SrZnPF (space group P4/nmm) by DFT (PBE) → effective mass of electrons 0.25 m_e
CdSnO2 (space group P4/nmm), keeping the MgSnO2 lattice by PBE+D3(BJ) (remark: doubtful) → effective mass of electrons 0.45 m_e
In6Se5S, sheet, +2% biaxial strain in its plane by MS2 → effective mass of electrons 0.20 m_e
Al3P2As (space group Cc) by DFT (PBE) (remark: doubtful) → effective mass of electrons 0.33 m_e
MgZn5Se6 (space group Pmm2) by DFT (PBEsol) → effective mass of electrons 0.11 m_e
LaLuAl2O6 (space group I-42m), -2.4% equibiaxial strain in (100) by DFT (PBEsol) → effective mass of electrons 0.69 m_e
GdVO4 (space group I41/amd), +2% biaxial strain in the (110) plane by DFT (PBE) → effective mass of electrons 1.11 m_e
CuGaTi2O6 (space group R3) by DFT (PBE) (remark: doubtful) → effective mass of electrons 2.94 m_e
InGa2AlP4 (space group Pm), +2% uniaxial strain along [001] by rSCAN (remark: doubtful) → effective mass of electrons 0.34 m_e
α-divanadium pentoxide, -0.5% equibiaxial strain in (100) by DFT (PBE) → effective mass of electrons 3.02 m_e
Ca4HfN4 (space group P-1), +1% equibiaxial strain in (100) by DFT (r2SCAN) → effective mass of electrons 0.41 m_e
silver monochloride (space group P6_3mc) by DFT (PBEsol) → effective mass of electrons 0.26 m_e; vs measured: AgCl (Fm-3m): electron mass = 0.431 m_e (polaron mass, low temperature, cyclotron resonance)
Mg2Zn3O5 (space group R3m), 8 GPa by vdW-DF2 → effective mass of electrons 0.25 m_e
Mg6ZnS7 (space group R-3m), +2% strain along the [0001] axis, no transverse cell relaxation by DFT (PBEsol) → effective mass of electrons 0.40 m_e
cadmium diphosphate (space group C2/m), 3 GPa by DFT (r2SCAN) → effective mass of electrons 0.43 m_e
Sr2HfTiO6 (space group P4/mmm), 20 GPa by DFT (PBE) → effective mass of electrons 0.59 m_e
Rb3NbO8 (space group I-42m), -1.5% equibiaxial strain in (100) by revTPSS → effective mass of electrons 2.22 m_e
Ga3PO7 (space group R3m) by PBEsol+D3 → effective mass of electrons 0.32 m_e
LaCuOS (space group P4/nmm), +1.5% biaxial strain in the (110) plane by DFT (PBE) (remark: doubtful: the result may have an error that comes from the set-up or the analysis) → effective mass of electrons 0.46 m_e
MgZn2O3 (space group Imm2), 15 GPa by mBJ → effective mass of electrons 0.39 m_e
GeSn3Si2N8 (space group C2), -0.75% equibiaxial strain in (001) by DFT (PBEsol) → effective mass of electrons 0.22 m_e
In3GaSe3S (space group P3m1) by DFT (LDA) (remark: doubtful: the gap is so narrow that the bands may be inverted) → effective mass of electrons 0.06 m_e
TiSiC2 (space group P3m1) by AM05 → effective mass of electrons 0.89 m_e
BiSbSeTe2, 2D sheet, biaxial strain ε∥ = -1.5% by DFT (PBEsol) → effective mass of electrons 0.09 m_e